## kesterite Cu2ZnSnSe4 (space group I-4), Ni substituting for Sn, 1 in 5
r2SCAN+rVV10 results
net spin moment of the cell: 2 μB
largest spin moment on one atom: 1.244 μB

## IrMnNbRu (space group #216)
GGA-PBEsol results
remark: without LO-TO splitting
highest zone-center phonon: 229 cm⁻¹

## alpha-O2Pb
HLE17 results
calculated gap between filled and empty levels: 0.000 eV

## CuNiTe4 (space group #10)
r²SCAN results
volume: 24.0 Å³ per atom

## Bi2O2Te (space group #139), Fe_Bi defect, substitution level 1/10
GGA-PBEsol results
lattice constant a: 3.929 Å
lattice constant c: 12.68 Å
mean distance from the doped site to its 4 nearest neighbours: 1.995 Å
change in volume per atom: -1.474 %

## trigonal LiNbO3, Se_Nb defect, substitution level 1/8
r²SCAN results
calculated widest gap near the Fermi level: 2.119 eV
calculated gap between filled and empty levels: 0.311 eV
measured: undoped LiNbO3 (R3c): band gap 4.0 eV (approximate)

## Ba4O10Ru3 (space group #64), Bi_Ru defect (site 1 of 2), substitution level 1/6
HSEsol results
net spin moment of the cell: 9 μB
largest spin moment on one atom: 1.558 μB

## ordered Rb0.5K0.5N3 (space group #97)
v2-sregTM results
electron effective mass: 1.13 electron masses

## CaTiIrGa (space group F-43m)
PET-OMat-S+D3(BJ) (machine-learned potential) results
shear modulus (Hill average): 48.15 GPa
Young's modulus (Hill average): 128.9 GPa
Poisson's ratio (Hill average): 0.338
longitudinal speed of sound in a polycrystal: 4.682 km/s
transverse speed of sound in a polycrystal: 2.316 km/s
elastic Debye temperature: 306.0 K

## FLiO4SiSr2 (space group #11), Na_Li defect, substitution level 1/4
r2SCAN+D3(BJ) results
substitution energy: 0.79 eV

## Li3RuO4 (space group P2/c), F substituting for O (next to 5 Li and 1 Ru), 1 in 16
evGW0@r2SCAN results
calculated widest gap near the Fermi level: 2.143 eV
calculated gap between filled and empty levels: 2.143 eV

## Ca2Au3Ga4Al (space group C222), Sn substituting for Ga (site 2 of 3), 1 in 12
r²SCAN results
density of states within about 0.4 eV of the Fermi level: 0.373 states/eV per atom

## (001) CaGe6Ni4 surface (space group #121), 8.7 Å slab
r2SCAN+SOC results
work function: 4.53 eV

## CdFO2Sb (space group #11)
r2SCAN+D4 results
electron effective mass: 1.15 electron masses

## Pb2Sn2S3Se (space group R-3m), Tl substituting for Pb, 1 in 8
HSE results
calculated gap between filled and empty levels: 0.000 eV

## (110) AsLaPt surface (space group #109), 8.9 Å slab
LDA results
density of states within about 0.2 eV of the Fermi level: 0.373 states/eV per atom

## (010) La5Sb6Y surface (space group #12), 6.8 Å slab
r2SCAN+SOC results
remark: doubtful
density of states within about 0.2 eV of the Fermi level: 0.454 states/eV per atom

## (100) AgPSe surface (space group #62), 12.3 Å slab
r2SCAN+SOC results
density of states within about 0.2 eV of the Fermi level: 0.143 states/eV per atom

## (010) AgBi2ClS3 surface (space group #11), 9.9 Å slab
PBEsol+D3(BJ) results
remark: doubtful: it includes the strain energy of another functional's geometry
surface energy: 0.82 J/m²

## NbRh4Al5 (space group P4/mmm), (110) surface, 4.2 Å film
GGA-PBEsol results
surface energy: 2.11 J/m²

## IrCo3Te8 (space group C2/m), sheet, 1 layer
HSE results
remark: doubtful: it includes the strain energy of another functional's geometry
formation energy: -0.16 eV per atom

## AgS2Y (space group #12), V_Ag^{×} defect, 32-atom supercell, referenced to the pure elements
r2SCAN+D3(BJ) results
formation energy: 1.26 eV

## (0001) Sn2V surface (space group #180), 4.9 Å slab
GGA-PBEsol results
work function: 4.19 eV

## (110) ordered Sr2.5Ca0.5Zn2 surface (space group #123), 5.4 Å slab
LDA results
work function: 1.44 eV

## AuCu3Li16 (space group #87)
GGA-PBEsol results
volume: 15.5 Å³ per atom

## Cu2InBSe4 (space group I-4), Br substituting for Se, 1 in 20
r²SCAN results
lattice constant a: 5.531 Å
lattice constant c: 10.93 Å
mean distance from the doped site to its nearest neighbour: 2.539 Å
change in volume per atom: 1.508 %

## ZrAgZn2 (space group Fm-3m), (110) surface, 6.8 Å film
r²SCAN results
surface energy: 1.47 J/m²

## GaMgPt2 (space group #123), V_Pt^{×} defect, 32-atom supercell, referenced to the pure elements
HSE results
remark: doubtful: it includes the strain energy of another functional's geometry
formation energy: 2.13 eV

## Lu4Se3S (space group Pm-3m)
r2SCAN+D4 results
density of states within about 0.4 eV of the Fermi level: 0.450 states/eV per atom

## CaMgPd (space group Pnma)
LDA results
density of states within about 0.4 eV of the Fermi level: 0.416 states/eV per atom

## PbSeSnTe (space group #166)
HSE results
calculated widest gap near the Fermi level: 0.477 eV
calculated gap between filled and empty levels: 0.477 eV

## Ba2IrNiZn6 (space group R-3m), (11-20) surface, 9.9 Å film
LDA results
work function: 2.67 eV